DFT results

NbWMoS6 (P3m1), -1.5% uniaxial strain along [11-20] | r2SCAN+D3(BJ) | density of states within about 0.2 eV of the Fermi level: 0.285 states/eV per atom | energy relative to the unstrained cell: 2.726 meV/atom | uniaxial stress, positive in tension: -3.232 GPa